DFT results

DFT-r2SCAN predicts that tetragonal yttrium pyrogermanate has a powder d_eff of 0.00 pm/V and a maximum second-order NLO coefficient d for co-polarized fundamental and SH waves of 0.00 pm/V.
r2SCAN + SOC gives n-type conduction in RbZn2(BO3)Cl2 (space group R32, rhombohedral) a Seebeck coefficient at 600 K and a carrier concentration of 1e+18 cm⁻³ of -493 μV/K, a Seebeck coefficient at 600 K and a carrier concentration of 1e+19 cm⁻³ of -298 μV/K and a Seebeck coefficient at 600 K and a carrier concentration of 1e+20 cm⁻³ of -124 μV/K.
HSE06 + SOC gives electrons in PbSb2O6 (space group P-31m) a (S²σ/τ)_max at room temperature of 2.6 ×10¹⁰ W/(m K² s), a (S²σ/τ)_max at T = 600 K of 7.2 ×10¹⁰ W/(m K² s) and a (S²σ/τ)_max at T = 900 K of 13 ×10¹⁰ W/(m K² s).
HSE06 + SOC predicts that n-type conduction in CaC2O2N2 (calcium cyanate) (space group R3c, rhombohedral) has a (S²σ/τ)_max at room temperature of 18 ×10¹⁰ W/(m K² s), a (S²σ/τ)_max at T = 600 K of 18 ×10¹⁰ W/(m K² s) and a (S²σ/τ)_max at T = 900 K of 19 ×10¹⁰ W/(m K² s).
DFT-r2SCAN predicts that monoclinic wolframite-type copper(II) tungstate has an average self-force constant of Cu of 178 N/m, an average self-force constant of W of 705 N/m and an average self-force constant of O of 260 N/m.
r2SCAN+U gives InWO4 (space group Cmmm, orthorhombic) an RMS atomic displacement (In, a axis, 298 K) of 0.068 Å, an rms displacement of In along the b axis at 298 K of 0.060 Å, a √⟨u_c²⟩ of In at 298 K of 0.056 Å, an RMS atomic displacement (W, a axis, 298 K) of 0.053 Å, an rms displacement of W along the b axis at 298 K of 0.058 Å and a √⟨u_c²⟩ of W at 298 K of 0.055 Å.
DFT-r2SCAN gives chalcopyrite In0.5Ga0.5P (absolute temperature 600 K) a κL along a of 17 W m-1 K-1, a b-axis lattice thermal conductivity of 17 W m-1 K-1 and a κ_lat (c axis) of 15 W m-1 K-1.
DFT-r2SCAN predicts that CuScZrS4 (space group Imma, orthorhombic) has an RMS atomic displacement (Zr, a axis, 298 K) of 0.082 Å, an rms displacement of Zr along the b axis at 298 K of 0.094 Å, a √⟨u_c²⟩ of Zr at 298 K of 0.087 Å, an RMS atomic displacement (S, a axis, 298 K) of 0.085 Å, an rms displacement of S along the b axis at 298 K of 0.085 Å and a √⟨u_c²⟩ of S at 298 K of 0.087 Å.
DFT-r2SCAN predicts that TbAgSn (space group P6_3mc, hexagonal) has a Tc (μ* = 0.10, no 4f moments) of 0.00 K and a Tc (μ* = 0.16, no 4f moments) of 0.00 K.
DFT-r2SCAN predicts that CsPO2N2H4 (space group P4_32_12, tetragonal) (remark: signs depend on the cell's orientation) has a r41 Pockels coefficient of 0.06 pm/V.
When BAsO4 (P3121) is measured, the density is 4.004 g/cm³ (high-pressure trigonal, quartz type, calculated from X-ray cell). DFT-r2SCAN gives quartz-type boron arsenate (space group P3_121, trigonal) an E_hull of 30 meV per atom, an atomization energy per atom of 5.20 eV/atom and a crystallographic density Dx of 4.00 g/cm^3.
r2SCAN + SOC predicts that holes in LaSb3O9 (space group Cmcm) has a Seebeck coefficient at 900 K and a carrier concentration of 1e+18 cm⁻³ of 739 μV/K, a Seebeck coefficient at 900 K and a carrier concentration of 1e+19 cm⁻³ of 541 μV/K, a Seebeck coefficient at 900 K and a carrier concentration of 1e+20 cm⁻³ of 343 μV/K and a Seebeck coefficient at 900 K and a carrier concentration of 1e+21 cm⁻³ of 148 μV/K.
DFT-r2SCAN gives Zr6O11 (space group Pmm2, orthorhombic) a strongest IR peak position of 350 cm⁻¹, an intensity of the strongest infrared line of 5200 km/mol, a summed IR intensity ΣI_IR of 23510 km/mol and a maximum polar LO phonon wavenumber of 709 cm⁻¹.
DFT-r2SCAN predicts that Ca4As2S (space group I-42d, tetragonal) (remark: signs depend on the cell's orientation) has a piezoelectric charge constant (d14) of 8.3 pC/N and a piezoelectric charge constant (d36) of 24.5 pC/N.
HSE06 + SOC predicts that holes in Sr2(CN2)F2 (space group P-3m1, trigonal) (remark: The holes are so heavy that they may hop rather than move in bands, which the calculation assumes) has a (S²σ/τ)_max at room temperature of 12 ×10¹⁰ W/(m K² s), a (S²σ/τ)_max at T = 600 K of 13 ×10¹⁰ W/(m K² s) and a (S²σ/τ)_max at T = 900 K of 12 ×10¹⁰ W/(m K² s).
HSE06 + SOC predicts that holes in Cu4SnP10 (space group R3m, rhombohedral) has a Seebeck coefficient at room temperature and a carrier concentration of 1e+18 cm⁻³ of 430 μV/K, a Seebeck coefficient at room temperature and a carrier concentration of 1e+19 cm⁻³ of 258 μV/K, a Seebeck coefficient at room temperature and a carrier concentration of 1e+20 cm⁻³ of 182 μV/K and a Seebeck coefficient at room temperature and a carrier concentration of 1e+21 cm⁻³ of 86 μV/K.
DFT-r2SCAN gives Li2La2Ti3O10 (space group I4/mmm) a static εr of 107.0.
DFT-r2SCAN predicts that SnSiO3 (space group P2/c, monoclinic) has a mass-specific isochoric heat capacity at 298 K of 0.447 J/(g K).
DFT-r2SCAN gives ScIr3B4 (space group P6_3/m, hexagonal) a vibrational free energy at 50 K of 65 meV per atom, a vibrational free energy at 100 K of 63 meV per atom, a vibrational free energy at 200 K of 53 meV per atom, a vibrational free energy at 298 K of 35 meV per atom, a vibrational free energy at 600 K of -55 meV per atom and a vibrational free energy at 1000 K of -230 meV per atom.
DFT-r2SCAN predicts that Ti3B4 (space group Immm) (at 600 K) (remark: metallic, and in good metals electrons carry most of the heat; by r2SCAN, their part is 56 W/(m K) at 300 K; the lattice part leaves out scattering by electrons, so may be too high) has a lattice contribution to the thermal conductivity of 38 W m-1 K-1, a monoisotopic lattice thermal conductivity of 40 W m-1 K-1, a lattice thermal conductivity including grain-boundary scattering (100 nm grains) of 18 W m-1 K-1, a lattice thermal diffusivity of 10 mm²/s, a constant-volume volumetric heat capacity ρc_v of 3.79 MJ/(m³ K) and an anharmonic phonon line width in % of frequency (heat-capacity-weighted average) of 0.93.
DFT-r2SCAN gives the inner-shell 1s electrons of N atoms in ScHf3N (space group Pmn2_1, orthorhombic) (reference: TiN, in space group 225) a binding energy relative to the Fermi level of 396.58 eV, a core-level shift (CLS) of -0.59 eV, an initial-state component of the XPS chemical shift of -0.72 eV and a final-state contribution to the core-level shift of 0.13 eV.
r2SCAN and r2SCAN+rVV10 predicts that AgP3Se6 (space group C2, monoclinic) has a largest linear electro-optic coefficient of 25.2 pm/V, a largest product of the cubed refractive index and the Pockels coefficient of 865 pm/V and a maximum electro-optic figure of merit n³r/ε (ε along the field) of 31.9 pm/V.
r2SCAN+rVV10 predicts that AgCuIn2Te4 (space group I-4, tetragonal) has an Ag root mean square displacement (1D RMSD) at 298 K of 0.165 Å, a Cu root mean square displacement (1D RMSD) at 298 K of 0.147 Å, an In root mean square displacement (1D RMSD) at 298 K of 0.129 Å and a Te root mean square displacement (1D RMSD) at 298 K of 0.123 Å.
r2SCAN+rVV10 gives CoCrS2 (space group P-4m2, tetragonal) (absolute temperature 300 K) (remark: metallic, and in good metals electrons carry most of the heat; the lattice part leaves out scattering by electrons, so may be too high) an a-axis lattice thermal conductivity of a single 100 nm grain of 16 W m-1 K-1, a κL ∥ b (within one 100 nm grain) of 16 W m-1 K-1 and an intragrain lattice thermal conductivity along c for a grain size of 100 nm of 1.4 W m-1 K-1.